First-principles data

HSE06 run on Pd2Ni4ZnCd5 (I4/mmm, no. 139) finished: formation energy from the elements = -0.19 eV per atom
r2SCAN run on Ti4WCo3 (P4/mmm) (remark: doubtful: a missing or small moment may come from starting with too little spin, or none) finished: formation energy from the elements = -0.20 eV per atom